Task: estimate the transition-state theory on rev-vdW-DF2//r2SCAN+rVV10 result for MoO2Cl2 adsorbed on a full inhibitor layer of 2,2,6,6-tetramethyl-3,5-heptanedione (enol) (bound by Hthd + OH* → C11H19O2* + H2O; 1.4 per nm²), less one molecule per cell, on a-SiO₂ slab with 4.1 surface OH per nm² (10 Pa gas pressure, 1.45 nm² cell) (remark: not checked against measurements; one patch of a glass that a learned potential made; the slab has a lower form; with estimated vibrations).
Answer: common logarithm of the fraction of sites occupied by the intact molecule at equilibrium at 400 °C, disregarding reactions -7.9

Task: estimate the transition-state theory on r2SCAN+rVV10 result for tricarbonyl(2,3-dimethylbutadiene)ruthenium adsorbed on a full inhibitor layer of acetic acid (bound by AcOH + NH2* → C2H3O2* + NH3; 4.3 per nm²), less one molecule per cell, on amorphous Si₃N₄ with surface densities of 4.3 NH₂ and 4.3 NH per nm² (10 Pa gas pressure, 1.16 nm² cell) (remark: not checked against measurements; one patch of a glass that a learned potential made; the slab has a lower form; with estimated vibrations).
Answer: common logarithm of the fraction of sites occupied by the intact molecule at equilibrium at 250 °C, disregarding reactions -7.9

Task: estimate the transition-state theory on r2SCAN+rVV10 result for MoO2Cl2 adsorbed on a full inhibitor layer of butyl(dimethylamino)dimethylsilane (bound by SiMe2(nBu)(NMe2) + H* → SiC6H15* + C2H7N; 2.7 per nm²), less one molecule per cell, on amorphous Al2O3 with 7.2 OH per nm² (1.11 nm² cell, gas at 10 Pa) (remark: not checked against measurements; one patch of a glass that a learned potential made; the reference layer relaxed to a lower form; the slab has a lower form; with estimated vibrations).
Answer: common logarithm of the fraction of sites occupied by the intact molecule at equilibrium at 400 °C, disregarding reactions -6.7

Q: What does transition-state theory on r2SCAN+rVV10 give for MoO2Cl2 adsorbed on a full inhibitor layer of 3-hexyne (bound by hexyne → C6H9* + ½ H2; 3.2 per nm²), less one molecule per cell, on clean Ru(0001) (10 Pa gas pressure, 1.57 nm² cell) (remark: not checked against measurements; with estimated vibrations)?
A: The common logarithm of the fraction of sites occupied by the intact molecule at equilibrium at 400 °C, disregarding reactions is -9.1.